amorphous phase of InGaZnO₄ (270 K/ps quench), Zn atom (bonded to 5 O; 3.94 Å from the defect) at an O vacancy holding two H (charge +2; as one H on metal and a hydroxyl; the missing O was bonded to 2 Ga and 1 Zn; nearest metals Ga at 1.8 Å, Zn at 1.9 Å, Ga at 2.4 Å, In at 2.8 Å and Zn at 3.6 Å); LAK on r2SCAN geometries (remark: such values missed their lab check; a learned potential made the glass; includes a lasting rearrangement of the glass); quadrupole coupling C_Q of ⁶⁷Zn: -20.3 MHz